Computed values

Calculations on the reaction O-H* + O-B(NMe2)2* → (O)2B(NMe2)* + HNMe2 (later ligand exchange; following O-H* + B(NMe2)3 → O-B(NMe2)2* + HNMe2; the grafted B is bonded to one O of the surface) on amorphous SiO$_2$ surface with 4.1 OH groups per square nanometer (periodic cell with a 1.45 nm² cross section) with r2SCAN+rVV10 (remark: one patch of a glass that a learned potential made) yield a post-reaction bond distance R(B-O) of the newly formed bond of 1.40 angstrom.